Computed values

- a-In-Ga-O (cation ratio In:Ga = 2:1), In atom (bonded to 6 O; 3.02 Å from the defect) at an O vacancy (charge +2; the missing O was bonded to 2 In and 1 Ga; nearest metals Ga at 2.0 Å, In at 2.2 Å, In at 2.6 Å, In at 3.0 Å and Ga at 3.4 Å): LAK on r2SCAN geometries (remark: such values missed their lab check, which had only other elements; a learned potential made the glass) C_Q (e²qQ/h) of ¹¹⁵In -115 MHz